| Formula | Symmetry | System | Method | Remark | Result |
|---|---|---|---|---|---|
| Sn4Ni3 | C2/m, No. 12 | biaxial ε∥ = -1%, (100) plane | PBEsol | - | density of states within about 0.2 eV of the Fermi energy 0.391 states/eV per atom; E(ε) − E(0) 2.211 meV per atom; mean in-plane stress σ∥ (positive = tensile) -1.994 GPa |
| Cu3Pd3CoMn | P-4m2, No. 115 | - | SCAN | - | density of states within about 0.2 eV of the Fermi energy 1.064 states/eV per atom; spin polarization ratio near the Fermi energy -73.50 %; largest atomic spin magnetic moment 4.184 μB |
| HfZr2Ti2N5 | R-3m | - | vdW-DF-cx | - | density of states within about 0.2 eV of the Fermi energy 0.377 states/eV per atom |
| GeZrCSn | P3m1 | - | PBEsol | - | density of states within about 0.2 eV of the Fermi energy 0.530 states/eV per atom; mean carrier speed at the Fermi energy 3.554 10⁵ m/s |
| TaOS | Pmn21 | at 6 GPa | LAK | - | density of states within about 0.2 eV of the Fermi energy 0.445 states/eV per atom |
| Al2Cu5Ni | R-3m, No. 166 | - | PBEsol | - | density of states within about 0.2 eV of the Fermi energy 0.316 states/eV per atom |
| Cu2OSe | P-4m2, No. 115 | biaxial ε∥ = +1.6%, (001) plane | PBE | - | density of states within about 0.2 eV of the Fermi energy 0.444 states/eV per atom; mean carrier speed at the Fermi energy 4.715 10⁵ m/s; E(ε) − E(0) 2.314 meV per atom; mean in-plane stress σ∥ (positive = tensile) 1.597 GPa |
| TaSTe | R3m, No. 160 | - | LDA (VWN) | - | density of states within about 0.2 eV of the Fermi energy 0.980 states/eV per atom; mean carrier speed at the Fermi energy 2.188 10⁵ m/s |
| VAsBr | - | sheet, +2% biaxial strain in its plane | PBEsol | - | density of states within about 0.2 eV of the Fermi energy 0.851 states/eV per atom; spin polarization ratio near the Fermi energy -34.91 %; largest atomic spin magnetic moment 0.420 μB; E(ε) − E(0) 6.943 meV per atom; mean normal membrane stress (tension positive) 1.758 N/m |
| Ti2CuAl | P4/mmm | - | LDA | - | density of states within about 0.2 eV of the Fermi energy 0.999 states/eV per atom |
| CdSb | P63mc, No. 186 | - | r2SCAN | - | density of states within about 0.2 eV of the Fermi energy 0.497 states/eV per atom; mean carrier speed at the Fermi energy 7.360 10⁵ m/s |
| TaS2 | - | sheet | r2SCAN | - | density of states within about 0.2 eV of the Fermi energy 0.510 states/eV per atom |
| β-Zr | Im-3m, No. 229 | - | optB88-vdW | - | density of states within about 0.2 eV of the Fermi energy 1.585 states/eV per atom; mean carrier speed at the Fermi energy 4.111 10⁵ m/s |
| B2 NiGa | Pm-3m | - | PBE | - | density of states within about 0.2 eV of the Fermi energy 0.449 states/eV per atom; mean carrier speed at the Fermi energy 6.791 10⁵ m/s |
| Mo2NbTi | Imm2, No. 44 | biaxial ε∥ = -0.75%, (001) plane | PBE | - | density of states within about 0.2 eV of the Fermi energy 0.841 states/eV per atom; E(ε) − E(0) 1.605 meV per atom; mean in-plane stress σ∥ (positive = tensile) -2.225 GPa |
| CsCl-type RuSi | Pm-3m, No. 221 | uniaxial strain ε = -1% along [110] | PBE | doubtful | density of states within about 0.2 eV of the Fermi energy 0.136 states/eV per atom |
| SnVSSe3 | Pm, No. 6 | - | PBE | - | density of states within about 0.2 eV of the Fermi energy 0.513 states/eV per atom; spin polarization ratio near the Fermi energy 55.55 %; largest atomic spin magnetic moment 1.007 μB |
| In3Ag3Mg2 | P-6m2, No. 187 | biaxial ε∥ = +2.4%, (0001) plane | SCAN | - | density of states within about 0.2 eV of the Fermi energy 0.287 states/eV per atom |
| Pb2AgAu | Fm-3m, No. 225 | - | PBEsol | - | density of states within about 0.2 eV of the Fermi energy 0.396 states/eV per atom; mean carrier speed at the Fermi energy 9.039 10⁵ m/s; arithmetic mean of the Voigt and Reuss shear moduli 8.46 GPa; Young's modulus (Voigt–Reuss–Hill average) 24.36 GPa; c11 73.25 GPa; c12 66.02 GPa |
| InAlCO | P3m1 | +1.2% biaxial strain in the (0001) plane | WC | doubtful: the average over energy may be far from the value at the Fermi level itself, and can even change the other way | density of states within about 0.2 eV of the Fermi energy 0.139 states/eV per atom |
| IrLaSi3 | I4mm, No. 107 | - | RPBE | - | density of states within about 0.2 eV of the Fermi energy 0.335 states/eV per atom |
| MoWO5 | I4mm, No. 107 | - | PBE | - | density of states within about 0.2 eV of the Fermi energy 0.408 states/eV per atom |
| Bi2Pd2Ba | P4/mmm, No. 123 | - | PBE | - | density of states within about 0.2 eV of the Fermi energy 0.473 states/eV per atom; arithmetic mean of the Voigt and Reuss shear moduli 17.69 GPa; Young's modulus (Voigt–Reuss–Hill average) 47.20 GPa; c11 83.21 GPa; c12 21.53 GPa; c13 35.54 GPa |
| NiCo4Ru5 | P4/mmm, No. 123 | at the lattice parameters of Fe5Co4Ni | PBEsol | doubtful | density of states within about 0.2 eV of the Fermi energy 1.516 states/eV per atom; spin polarization ratio near the Fermi energy -47.93 % |